DFT results

Crystal; Case; Functional; Remark; Energy of the transition state relative to the neutral dangling bond alone, H2 in the gas and an electron at the conduction edge of Ge [eV]
a Ge dangling bond (backed by two Ge and one O) near the interface of HfO2 on Ge(001); 0.4 Å into the Ge from interface 2, the lower (001) face of Ge against HfO2, total charge -1, reaction: Ge-H + H in a bond of the channel → bare Ge + H2; HISS; "one path at one site in one model; the bonds that change differ from those named; may include a change elsewhere in the stack; not checked against measurements"; 1.23